DFT results

compound	symmetry	theory	result
In4GaTe5	Immm	PET-MAD-S 1.6 (machine-learned potential)	shear modulus (Hill average) 17.48 GPa; Young's modulus (Hill average) 45.70 GPa; Poisson's ratio (Hill average) 0.307; longitudinal speed of sound in a polycrystal 3.085 km/s; transverse speed of sound in a polycrystal 1.627 km/s; elastic Debye temperature 175.6 K
CsK3Sc4Te8	Imm2	PET-OMat-S (machine-learned potential)	shear modulus (Hill average) 16.84 GPa; Young's modulus (Hill average) 42.36 GPa; highest zone-centre vibration of the computed cell 233.7 cm⁻¹; energy of mixing from CsScTe2 and KScTe2 in the P63/mmc structure 4.663 meV/atom; Poisson's ratio (Hill average) 0.258; longitudinal speed of sound in a polycrystal 3.415 km/s
Ag$_2$PdSnF$_8$	P$\bar{1}$	DFT (PBEsol)	shear modulus (Hill average) 8.04 GPa; Young's modulus (Hill average) 21.93 GPa; Poisson's ratio (Hill average) 0.364; longitudinal speed of sound in a polycrystal 2.651 km/s; transverse speed of sound in a polycrystal 1.224 km/s
Re$_2$SSe$_3$	P$\bar{1}$	PET-MAD-S 1.6+D3(BJ) (machine-learned potential)	shear modulus (Hill average) 27.54 GPa; Young's modulus (Hill average) 68.67 GPa; Poisson's ratio (Hill average) 0.247
Sn2SiGe	P63mc	MACE-MPA-0 (machine-learned potential)	shear modulus (Hill average) 20.28 GPa; Young's modulus (Hill average) 53.87 GPa; highest zone-centre vibration of the computed cell 316.7 cm⁻¹; energy of mixing from SnGe and SnSi in the P63/mmc structure 7.179 meV/atom; Poisson's ratio (Hill average) 0.328; Vickers hardness (empirical estimate) 3.063 GPa
Ni$_2$AgAl$_3$	P4/mmm	MACE-MPA-0 (machine-learned potential)	shear modulus (Hill average) 48.43 GPa; Young's modulus (Hill average) 128.7 GPa; elastic constant C11 185.6 GPa; elastic constant C12 101.6 GPa; elastic constant C13 101.5 GPa; elastic constant C33 154.4 GPa
In$_2$AlGa$_2$P$_3$S$_3$	Pmm2	PET-MAD-S 1.6 (machine-learned potential)	shear modulus (Hill average) 26.21 GPa; Young's modulus (Hill average) 66.67 GPa; highest zone-centre vibration of the computed cell 443.8 cm⁻¹; energy of mixing from In2Ga3P3S3 and In2Al3P3S3 in the Pmm2 structure 10.65 meV/atom; Poisson's ratio (Hill average) 0.272; longitudinal speed of sound in a polycrystal 4.686 km/s
BaSb2O6	P-31m	HSE06 hybrid DFT	shear modulus (Hill average) 44.69 GPa; Young's modulus (Hill average) 116.3 GPa; elastic constant C11 221.6 GPa; elastic constant C12 103.5 GPa; elastic constant C13 49.23 GPa; elastic constant C33 108.6 GPa
Ru$_2$PtGa$_3$	P4/mmm	PET-OMAD-S (machine-learned potential)	shear modulus (Hill average) 70.39 GPa; Young's modulus (Hill average) 188.6 GPa; elastic constant C11 260.0 GPa; elastic constant C12 177.6 GPa; elastic constant C13 144.7 GPa; elastic constant C33 309.7 GPa
Fe$_3$WB$_4$	Pc	MACE-MPA-0 (machine-learned potential)	shear modulus (Hill average) 125.1 GPa; Young's modulus (Hill average) 316.6 GPa; highest zone-centre vibration of the computed cell 725.2 cm⁻¹; energy of mixing from WB and FeB in the I41/amd structure 106.5 meV/atom; Poisson's ratio (Hill average) 0.265; longitudinal speed of sound in a polycrystal 6.415 km/s
Mg$_3$HfTi$_2$Pd$_6$	Cmmm	MACE-MPA-0 (machine-learned potential)	shear modulus (Hill average) 26.88 GPa; Young's modulus (Hill average) 72.95 GPa; highest zone-centre vibration of the computed cell 253.2 cm⁻¹; Poisson's ratio (Hill average) 0.357; longitudinal speed of sound in a polycrystal 3.843 km/s; transverse speed of sound in a polycrystal 1.813 km/s
Sc$_3$Zr$_2$N$_4$	R$\bar{3}$m	SevenNet-l3i5 (machine-learned potential)	shear modulus (Hill average) 75.27 GPa; Young's modulus (Hill average) 194.6 GPa; elastic constant C11 298.3 GPa; elastic constant C12 117.9 GPa; elastic constant C13 86.44 GPa; elastic constant C33 243.8 GPa
Y$_6$Cu$_2$Zn$_3$Ag	I4mm	PET-OMAD-S (machine-learned potential)	shear modulus (Hill average) 30.40 GPa; Young's modulus (Hill average) 79.02 GPa; highest zone-centre vibration of the computed cell 163.4 cm⁻¹; energy of mixing from Y3CuZn2 and Y3CuAg2 in the P4/mmm structure 0.581 meV/atom; Poisson's ratio (Hill average) 0.299; longitudinal speed of sound in a polycrystal 4.132 km/s
Ti$_{12}$Fe$_3$Co	C2/m	MACE-MPA-0 (machine-learned potential)	shear modulus (Hill average) 55.07 GPa; Young's modulus (Hill average) 146.8 GPa; highest zone-centre vibration of the computed cell 227.6 cm⁻¹; energy of mixing from Ti3Fe and Ti3Co in the Immm structure 2.099 meV/atom; Poisson's ratio (Hill average) 0.333; longitudinal speed of sound in a polycrystal 6.249 km/s
Ir$_2$Co$_2$PbGeO$_{12}$	P31m	MACE-MPA-0 (machine-learned potential)	shear modulus (Hill average) 33.25 GPa; Young's modulus (Hill average) 88.38 GPa; highest zone-centre vibration of the computed cell 583.1 cm⁻¹; energy of mixing from IrCoPbO6 and IrCoGeO6 in the P-31m structure -11.49 meV/atom; Poisson's ratio (Hill average) 0.329; longitudinal speed of sound in a polycrystal 4.040 km/s
Pt$_4$Sn$_3$GeSe$_4$	P1	PET-OMat-S (machine-learned potential)	shear modulus (Hill average) 49.97 GPa; Young's modulus (Hill average) 129.4 GPa; highest zone-centre vibration of the computed cell 205.4 cm⁻¹; energy of mixing from PtSnSe and PtGeSe in the Pca21 structure 13.36 meV/atom; Poisson's ratio (Hill average) 0.295; longitudinal speed of sound in a polycrystal 4.123 km/s